First-principles data

Within r2SCAN+rVV10, amorphous Ge0.46Se0.31Ga0.12As0.11 (remark: a learned potential made the glass) is found to have a density of 5.023 g/cm^3, an E of 50.5 GPa, an average coordination number of 3.43, an average bond length of 2.480 angstrom and a ΔEf of -0.110 eV/atom.

Within r2SCAN+rVV10, amorphous Te0.68Si0.32 (remark: a learned potential made the glass) is found to have a density of 4.453 g/cm^3, an E of 18.2 GPa, an average coordination number of 2.65, an average bond length of 2.550 angstrom and a ΔEf of 0.0228 eV/atom.

amorphous Co0.87Sc0.13 was studied in r²SCAN (remark: a learned potential made the glass), where its density equals 7.719 g/cm^3, its average coordination number equals 12.5, its average bond length equals 2.591 angstrom and its ΔEf equals -0.00494 eV/atom.

Within r2SCAN+rVV10, non-crystalline Ge22Sb22Te32Se24 (remark: a learned potential made the glass) is found to have a density of 5.305 g/cm^3, an E of 20.2 GPa, an average coordination number of 2.77, an average bond length of 2.683 angstrom and a ΔEf of -0.0504 eV/atom.

amorphous In0.56Ge0.25W0.19O1.91 was studied in r2SCAN+rVV10 (remark: a learned potential made the glass), where its density equals 6.269 g/cm^3, its E equals 85.8 GPa, its mean cation coordination number equals 5.24, its average bond length equals 2.009 angstrom and its ΔEf equals -1.90 eV/atom.

amorphous Y0.62Nb0.22La0.16O1.72 was studied in r2SCAN+rVV10 (remark: a learned potential made the glass), where its density equals 5.425 g/cm^3, its E equals 110 GPa, its mean cation coordination number equals 6.53, its average bond length equals 2.276 angstrom and its ΔEf equals -3.61 eV/atom.

Within r2SCAN+rVV10, amorphous zirconium hafnium oxide (Hf/(Zr+Hf) = 0.06) (remark: a learned potential made the glass) is found to have a density of 5.757 g/cm^3, an E of 138 GPa, a mean cation coordination number of 6.57, an average bond length of 2.132 angstrom and a ΔEf of -3.66 eV/atom.

Within r2SCAN+rVV10, amorphous Si50Y32B18 oxide (remark: a learned potential made the glass) is found to have a density of 3.329 g/cm^3, an E of 75.7 GPa, a mean cation coordination number of 4.62, an average bond length of 1.904 angstrom and a ΔEf of -3.17 eV/atom.

amorphous In52Ge27Sn13Ga8 oxide was studied in r2SCAN+rVV10 (remark: a learned potential made the glass), where its density equals 6.089 g/cm^3, its E equals 99.8 GPa, its mean cation coordination number equals 5.27, its average bond length equals 2.045 angstrom and its ΔEf equals -1.79 eV/atom.

Within r2SCAN+rVV10, amorphous Si0.57Ba0.18B0.13Y0.12O1.7 (remark: a learned potential made the glass) is found to have a density of 3.404 g/cm^3, an E of 58.0 GPa, a mean cation coordination number of 4.87, an average bond length of 2.076 angstrom and a ΔEf of -3.12 eV/atom.

amorphous Se0.88P0.12 was studied in r2SCAN+rVV10 (remark: a learned potential made the glass), where its density equals 4.005 g/cm^3, its E equals 12.4 GPa, its average coordination number equals 2.12, its average bond length equals 2.330 angstrom and its ΔEf equals 0.0696 eV/atom.

Within r2SCAN+rVV10, amorphous Ag5Te66S29 (remark: a learned potential made the glass) is found to have a density of 5.190 g/cm^3, an E of 20.4 GPa, an average coordination number of 2.46, an average bond length of 2.670 angstrom and a ΔEf of 0.118 eV/atom.

amorphous Fe0.59B0.23Hf0.18 was studied in r²SCAN (remark: a learned potential made the glass), where its density equals 9.391 g/cm^3, its average coordination number equals 11.8, its average bond length equals 2.560 angstrom and its ΔEf equals -0.0772 eV/atom.

amorphous Co0.86Hf0.14 was studied in r²SCAN (remark: a learned potential made the glass), where its density equals 10.27 g/cm^3, its average coordination number equals 12.6, its average bond length equals 2.596 angstrom and its ΔEf equals -0.0258 eV/atom.

amorphous Ta0.41Al0.36Zr0.15Si0.08O2.02 was studied in r2SCAN+rVV10 (remark: a learned potential made the glass), where its density equals 5.732 g/cm^3, its E equals 108 GPa, its mean cation coordination number equals 5.33, its average bond length equals 1.929 angstrom and its ΔEf equals -3.16 eV/atom.

amorphous Se0.72Ge0.17Te0.11 was studied in r2SCAN+rVV10 (remark: a learned potential made the glass), where its density equals 4.361 g/cm^3, its E equals 14.8 GPa, its average coordination number equals 2.35, its average bond length equals 2.412 angstrom and its ΔEf equals -0.0648 eV/atom.

amorphous Se0.64Sb0.2Si0.16 was studied in r2SCAN+rVV10 (remark: a learned potential made the glass), where its density equals 4.294 g/cm^3, its E equals 16.0 GPa, its average coordination number equals 2.58, its average bond length equals 2.460 angstrom and its ΔEf equals -0.296 eV/atom.

Within r²SCAN, amorphous Fe0.85P0.15 (remark: a learned potential made the glass) is found to have a density of 7.233 g/cm^3, an average coordination number of 12.4, an average bond length of 2.570 angstrom and a ΔEf of -0.0556 eV/atom.

amorphous silicon hafnium zirconium oxynitride (Hf/(Si+Hf+Zr) = 0.35, Zr/(Si+Hf+Zr) = 0.25, N/(N+O) = 0.47) was studied in r2SCAN+rVV10 (remark: a learned potential made the glass), where its density equals 6.096 g/cm^3, its E equals 140 GPa, its mean cation coordination number equals 5.12, its average bond length equals 2.002 angstrom and its ΔEf equals -2.41 eV/atom.

Within r2SCAN+rVV10, amorphous Sn0.54Ga0.22In0.15Zn0.09O1.72 (remark: a learned potential made the glass) is found to have a density of 6.398 g/cm^3, an E of 125 GPa, a mean cation coordination number of 5.50, an average bond length of 2.046 angstrom and a ΔEf of -1.80 eV/atom.

amorphous Al0.34Hf0.33Si0.33O1.83 was studied in r2SCAN+rVV10 (remark: a learned potential made the glass), where its density equals 5.200 g/cm^3, its E equals 126 GPa, its mean cation coordination number equals 4.96, its average bond length equals 1.884 angstrom and its ΔEf equals -3.29 eV/atom.

amorphous Bi50Ti30Pb20 oxide was studied in r2SCAN+rVV10 (remark: a learned potential made the glass), where its density equals 7.390 g/cm^3, its E equals 47.2 GPa, its mean cation coordination number equals 5.17, its average bond length equals 2.206 angstrom and its ΔEf equals -2.00 eV/atom.

Within r2SCAN+rVV10, amorphous Se0.39As0.32Te0.29 (remark: a learned potential made the glass) is found to have a density of 4.879 g/cm^3, an E of 15.4 GPa, an average coordination number of 2.37, an average bond length of 2.537 angstrom and a ΔEf of 0.0275 eV/atom.

amorphous silicon aluminum oxynitride (Al/(Si+Al) = 0.2, N/(N+O) = 0.75) was studied in r2SCAN+rVV10 (remark: a learned potential made the glass), where its density equals 2.936 g/cm^3, its E equals 210 GPa, its mean cation coordination number equals 4.02, its average bond length equals 1.748 angstrom and its ΔEf equals -1.54 eV/atom.